{"compound": "C15b HfNi₅", "system": "(331) surface plane", "method": "DFT (r2SCAN)", "surface energy [J/m2]": 2.6}
{"compound": "Al₂VTe₄", "space_group": "P3̄m1", "method": "r²SCAN+rVV10", "largest atomic moment [μB]": 2.56, "magnetisation [T]": 0.00, "lead of parallel spins over the best other order [meV per magnetic atom]": -6}
{"compound": "Nb4FeP", "space_group": "I422", "method": "DFT (r2SCAN)", "density [g/cm³]": 8.03, "energy above competing phases [meV/atom]": 15, "cohesive energy [eV/atom]": 6.12, "states at Fermi level [per eV per atom]": 0.68}
{"compound": "YMoN₃", "space_group": "Pna2₁", "method": "DFT (r2SCAN)", "bulk modulus [GPa]": 168}
{"compound": "B19 AuCd", "space_group": "Pmma", "system": "(001) surface", "method": "DFT (r2SCAN)", "work function [eV]": 4.6}
{"compound": "ZrTi₂Bi", "space_group": "P4₂/mmc", "method": "DFT (r2SCAN)", "formation energy [eV/atom]": -0.2}
{"compound": "NaMgRhH₆", "space_group": "F4̄3m", "method": "DFT (r2SCAN)", "shear modulus [GPa]": 35, "Young's modulus [GPa]": 87}
{"compound": "MgHg₂Se₃", "space_group": "Imm2", "method": "r²SCAN+rVV10", "shear modulus [GPa]": 14, "Young's modulus [GPa]": 38}
{"compound": "V9O17", "space_group": "P-1", "method": "r²SCAN+U", "density [g/cm³]": 4.65, "energy above competing phases [meV/atom]": 3}
{"compound": "SbTe", "space_group": "P-3m1", "method": "r²SCAN+rVV10", "formation energy [eV/atom]": -0.1}
{"compound": "Y₂(SeO₃)₂(SeO₄)", "space_group": "C2/c", "method": "hybrid DFT (HSE06)", "theoretical least direct gap [eV]": 5.20, "density [g/cm³]": 4.64, "energy above competing phases [meV/atom]": 45}
{"compound": "ScCo2Si2", "space_group": "I4/mmm", "method": "the RPA on formation and cohesion (on r²SCAN's orbitals)", "cohesive energy by the RPA [eV per atom]": 4.95}
{"compound": "La₃Pd₄Zn₄", "space_group": "Immm", "system": "(114) surface plane", "method": "DFT (r2SCAN)", "work function [eV]": 3.3}
{"compound": "ScAsO₃", "space_group": "Pnma", "system": "(001) surface plane", "method": "DFT (r2SCAN)", "ionization potential [eV]": 5.7}
{"compound": "Nb₂MnCo₃", "space_group": "P6₃/mmc", "method": "DFT (r2SCAN)", "magnetic moment [μB/atom]": 0.0}
{"compound": "Fe₅Pt₃", "space_group": "Cmmm", "method": "r²SCAN+DMFT at 600 K with a fixed double counting", "magnetic ions' share of the states at the poorer edge of the gap by DMFT, taken as 0 if there is no gap or a wide band sets it [%]": 0.00, "mean lasting moment of the Fe atoms by DMFT [μB]": 2.25}
{"compound": "Cs₂PdAs₂", "space_group": "Cmcm", "method": "r²SCAN+rVV10", "density [g/cm³]": 5.22, "energy above competing phases [meV/atom]": -74, "cohesive energy [eV/atom]": 3.08}
{"compound": "Na6Be8O11", "space_group": "P-1", "system": "(11-1) surface", "method": "DFT (r2SCAN)", "surface energy [J/m2]": 0.7}
{"compound": "HgAs₂", "space_group": "P3̄m1", "method": "DFT (r2SCAN)", "magnetic moment [μB/atom]": 0.0}
{"compound": "antiperovskite Ca₃AuN", "method": "DFT (r2SCAN)", "magnetic moment [μB/atom]": 0.0}
{"compound": "Ti₄GeSi₇", "space_group": "I2₁2₁2₁", "method": "DFT (r2SCAN)", "theoretical band gap [eV]": 0.0}
{"compound": "InGeSe", "space_group": "R3̄m", "method": "DFT (r2SCAN)", "formation energy [eV/atom]": -0.5}
{"compound": "BaGe₂", "space_group": "Pnma", "method": "HSEsol", "theoretical least direct gap [eV]": 1.01, "theoretical band gap with spin-orbit coupling [eV]": 0.88, "density [g/cm³]": 5.33, "energy above competing phases [meV/atom]": -37, "experiment": "band gap = 1.0 eV (orthorhombic), density = 5.14 g/cm³ (orthorhombic BaSi2 type)"}
{"compound": "half-Heusler ScPtBi", "method": "DFT (r2SCAN)", "volume [Å³/atom]": 23}